Crystal  Space group  Theory  E_f [eV/atom]
tetragonal RaSr3Br8  I4/mmm  r²SCAN+rVV10  -2.42
tetragonal Hf3Ru5B2  P4/mbm  r2SCAN meta-GGA  -0.73
tetragonal Pd4Cu3Al  I4/mmm  r2SCAN meta-GGA  -0.42
BaCa5As4  C2/m  r²SCAN+rVV10  -1.29